Simulation summary

Compound  Space group  Theory  Electron effective mass [m₀]
Hg1 Mg3 S1 Se3  Pm  LMBJ  0.26